Simulation summary

DFT (r2SCAN) gives Y2GaSn (space group P21/m) an average atomic basin volume of yttrium from Bader analysis of 18.2 Å3, an average atomic basin volume of gallium from Bader analysis of 30.1 Å3 and an average atomic basin volume of tin from Bader analysis of 36.3 Å3.
DFT (r2SCAN) predicts that YAuZn (space group P63/mmc) has an average atomic basin volume of yttrium from Bader analysis of 15.5 Å3, an average atomic basin volume of gold from Bader analysis of 28.8 Å3 and an average atomic basin volume of zinc from Bader analysis of 17.3 Å3.
DFT (r2SCAN) gives LaZn2 (space group Fd-3m) an average atomic basin volume of lanthanum from Bader analysis of 23.4 Å3 and an average atomic basin volume of zinc from Bader analysis of 19.6 Å3.
DFT (r2SCAN) gives TlSr2Nb3O10 (space group P4/mmm, tetragonal) an average atomic basin volume of thallium from Bader analysis of 31.6 Å3, an average atomic basin volume of strontium from Bader analysis of 15.8 Å3, an average atomic basin volume of niobium from Bader analysis of 9.2 Å3 and an average atomic basin volume of oxygen from Bader analysis of 14.4 Å3.